Calculated properties

bare W(110) versus hydroxylated monoclinic ZrO2(-111), with 4.5 bridging OH per nm², initial uptake of tetrakis(dimethylamido)hafnium after the inhibitor 3-hexyne (100 Pa; a full layer wherever it stays), 10 Pa precursor partial pressure / transition-state theory on optB88-vdW//r2SCAN+rVV10 (no better than guessing on published processes) (remark: r2SCAN+rVV10 missed its lab check on sticking probabilities; first steps on ideal surfaces, not a film's selectivity; this approach missed its lab check on selectivity; uptake on W(110) is rough; uptake on ZrO2 is rough) / log10[uptake rate on W(110) / uptake rate on ZrO2] at 150 °C -20.1 / log10[uptake rate on W(110) / uptake rate on ZrO2] at 250 °C -18.3 / log10[uptake rate on W(110) / uptake rate on ZrO2] at 350 °C -17.1